Simulation summary

## SrCu2O2 (I41/amd), +2% biaxial strain in the (001) plane
PET-OMat-S (machine-learned potential) results
strain energy per atom: 3.157 meV atom⁻¹
avg. in-plane stress (+ = tension): 1.661 GPa